As4 Ga7 N3 in R3, S on the N site (SN), substituted fraction x = 1/6 by SevenNet-0 (machine-learned potential) -> substitutional energy -1.2 eV
Ti2Ru2NiAl in P3m1, neutral Al-on-Ti antisite (next to 3 Al, 3 Ni, 5 Ru and 3 Ti), 36-atom cell, from the pure elements by r2SCAN+rVV10+SOC (remark: doubtful: it includes the strain energy of another functional's geometry) -> formation enthalpy -0.4 eV
Al1 F6 Fe1 in P-31c, neutral vacant Fe site (VFe), 48-site supercell, all Δμ = 0 relative to the elemental phases by r2SCAN+rVV10 (remark: doubtful: it includes the strain energy of another functional's geometry) -> formation enthalpy 13.5 eV
Co1 Ge1 Ti1 in Pnma by r²SCAN -> unit cell dimension a 6.202 Å, lattice constant b 3.779 Å, c lattice constant 6.949 Å, calculated density 7.317 g/cm³, avg. NN distance rNN 2.437 Å, smallest interatomic separation 2.338 Å
As5 B1 Ga2 In2 in I-4m2 by r²SCAN -> unit cell dimension a 3.965 Å, c lattice constant 29.14 Å
Be1 Sb2 Sn1, film with its surfaces parallel to the (110) planes, thickness ≈ 11 Å, indices referred to the ordered cell, P substituted for the outermost Sb by PBEsol -> ionization potential (IP) 4.8 eV
S3 Se1 Zn4 in Cm by r2SCAN+D3(BJ)-ATM -> calculated largest eigenvalue gap in the neighborhood of the Fermi level 2.232 eV, calculated electronic gap between occupied and empty levels 2.232 eV
ruthenium monoboride, film with its surfaces parallel to the (11-20) planes, approximately 7 Å thick, with Fe on the outermost Ru sites by HSE06 -> workfunction 3.8 eV
Ga1 Mg1 Pt5 in P4/mmm, neutral vacant Mg site (VMg), 28-site supercell, all Δμ = 0 relative to the elemental phases by r²SCAN -> formation enthalpy 3.5 eV
Ag1 Al2 Li1 S4 in I-42m, neutral vacant S site (VS), 40-site supercell, all Δμ = 0 relative to the elemental phases by r²SCAN -> formation enthalpy 3.4 eV
In3Ga5TeSe7 in P3m1, neutral In vacancy (site 3 of 3), 48-atom cell, from the pure elements by r2SCAN+D4 -> formation enthalpy 2.5 eV
Cs3 K1 Na4 Se2 Te2 in I4mm by PBEsol -> bulk modulus B 18 GPa